[ωB97M-V without VV10//ωB97X-D3(BJ)] gaseous LuO, name: lutetium monoxide (remark: not checked against measurements): electronic contribution to the mean static polarizability = 15.8 Å³
[ωB97M-V without VV10//ωB97X-D3(BJ)] gaseous FeF, name: iron monofluoride (remark: not checked against measurements; a ground state's spin is unsure): electronic contribution to the mean static polarizability = 6.42 Å³
[ωB97M-V without VV10//ωB97X-D3(BJ)] gaseous Si(iPr)4, name: tetraisopropylsilane (remark: not checked against measurements): electronic contribution to the mean static polarizability = 25.6 Å³
[ωB97M-V without VV10//ωB97X-D3(BJ)] gaseous Sc(MeCp), name: (methylcyclopentadienyl)scandium (remark: not checked against measurements): electronic contribution to the mean static polarizability = 26.1 Å³
[ωB97M-V without VV10//ωB97X-D3(BJ)] gaseous GeCl2(C2H4), name: dichloro(ethylene)germanium (remark: not checked against measurements): electronic contribution to the mean static polarizability = 13.3 Å³
[ωB97M-V without VV10//ωB97X-D3(BJ)] gaseous InCl2(NEtMe), name: dichloro(ethylmethylamido)indium (remark: not checked against measurements): electronic contribution to the mean static polarizability = 16.4 Å³
[ωB97M-V without VV10//ωB97X-D3(BJ)] gaseous In(SiH3)3, name: tris(silyl)indium (remark: not checked against measurements): electronic contribution to the mean static polarizability = 21.1 Å³
[ωB97M-V without VV10//ωB97X-D3(BJ)] gaseous GeH2(thf), name: dihydrido(tetrahydrofuran)germanium (remark: not checked against measurements): electronic contribution to the mean static polarizability = 13.7 Å³